At the rVV10 level, C4O2Se4 (P21/c) (+1.5% biaxial strain in the (010) plane) shows a volume of 19.2 Å³/atom. At the HSE06 level, Ta2Nb2Ir5 (Immm) shows a volume of 15.7 Å³/atom.